DFT results

Calculations on Ge₃Sr (space group I4/mmm) with DFT-r2SCAN yield an energy of formation of -0.29 eV per atom.
With DFT-r2SCAN, we obtain for Pd6CuZn2 (space group Fmmm) an energy of formation of -0.35 eV per atom.
Calculations on K₄O₄Rb₃ (space group Amm2) with DFT-r2SCAN yield an energy of formation of -1.03 eV per atom.
Calculations on CrGe₂LiO₆ (space group P2₁/c) with r²SCAN+U yield an energy of formation of -2.11 eV per atom.
Calculations on AgCo₂F₈Zn (space group Cmmm) with r²SCAN+U yield an energy of formation of -2.14 eV per atom.
Calculations on C13H13Cl3CuN4O2 (space group P-1) with r²SCAN+rVV10 yield an energy of formation of -0.31 eV per atom.
Calculations on Br₅NaSnTl₂ (space group Cmc2₁) with r²SCAN+rVV10 yield an energy of formation of -1.04 eV per atom.
With DFT-r2SCAN, we obtain for Ca₂Ga₃MgZn₄ (space group P-4m2) an energy of formation of -0.35 eV per atom.
With DFT-r2SCAN, we obtain for CGe₂Mn₂Zr₂ (space group I4/mmm) an energy of formation of -0.62 eV per atom.
Calculations on As₄Ni₄Ti₂Zr (space group Pm) with DFT-r2SCAN yield an energy of formation of -0.79 eV per atom.
Calculations on F₆GaRb₂W (space group Fm-3m) with r²SCAN+U yield an energy of formation of -2.55 eV per atom.
Calculations on Ir₂LaPSn (space group P4/nmm) with DFT-r2SCAN yield an energy of formation of -0.93 eV per atom.